Computed values

1. orthorhombic Cu3VSe2S2 (Cmm2, No. 35): r²SCAN net magnetization 0.0 Bohr magnetons per atom
2. triclinic MnMo3Sb4O4F36 (P1, No. 1): HSE06 calculated direct gap E_g^dir 2.96 eV
3. ε-Ag3Sn (Pmmn, No. 59): r²SCAN ρ_calc 9.76 g/cm^3, energy above the convex hull of competing phases 19 meV/atom, atomisation energy per atom 2.95 eV atom⁻¹, total DOS at the Fermi energy 0.26 per eV per atom; vs expt.: density = 9.83 g/cm³ (aged filings)
4. monoclinic Sm3Pt8Ge3 (C2/m, No. 12): r²SCAN ΔE_f -1.0 eV atom⁻¹
5. Ba3Te4O11 (P-1): r²SCAN ΔE_f -1.9 eV atom⁻¹
6. hexagonal FeWN2 (P6_3/mmc, No. 194): r²SCAN ρ_calc 11.33 g/cm^3, energy above the convex hull of competing phases -9 meV/atom, atomisation energy per atom 5.95 eV atom⁻¹, total DOS at the Fermi energy 0.34 per eV per atom
7. orthorhombic Y3Ge5, In as a dilute alloying solute: PBEsol E_sol(In) 0.44 eV, enthalpy of solution of In at saturation 0.52 eV, In solute misfit volume ΔV 7.8 Å³
8. Cu2MgSnSe4 (I-4): r²SCAN ΔE_f -0.6 eV atom⁻¹
9. Co2GeO4 (Fd-3m): HSE06 (remark: the magnetic order is undecided) maximum local moment m_max 2.63 μ_B, μ_0M_s 0.97 T, energy of the lowest non-ferromagnetic order relative to the ferromagnetic state 3 meV per magnetic atom; vs expt.: ordered moment = 3.2 μB (cubic, for Co, 4.2 K)
10. monoclinic Na4Sn3S8 (C2/c, No. 15): r²SCAN+rVV10 net magnetization 0.0 Bohr magnetons per atom
11. rhombohedral scandium sesquioxide (R-3c, No. 167), (01-12)-oriented surface: r²SCAN IP 5.6 eV
12. tetragonal CaPt3Ge (P4/nmm, No. 129), H interstitial (H(i)): r²SCAN interstitial hydrogen binding energy 0.05 eV, ΔV_rel(H_i) 2.0 Å³, change in the cell's net magnetic moment due to a single hydrogen interstitial 0.00 μ_B